First-principles data

Formula, Space group, Theory, Result
tetragonal Ag2MgSc, P4/mmm, r²SCAN, zz component of the Sc electric-field-gradient tensor in its principal axis system -0.27 ×10²¹ V/m²; electric field gradient asymmetry η at the scandium nucleus 0.00; Sc NQCC (absolute value) 1.46 MHz; highest zero-field quadrupole resonance frequency of the Sc nuclei 0.312 MHz; zz component of the Mg electric-field-gradient tensor in its principal axis system -0.51 ×10²¹ V/m²; electric field gradient asymmetry η at the magnesium nucleus 0.00
tetragonal Nb4Sb2Si, I4/mcm, r²SCAN, Si–Si nearest-neighbor distance 2.46 Å; Nb–Si nearest-neighbor distance 2.62 Å; Nb–Sb nearest-neighbor distance 2.85 Å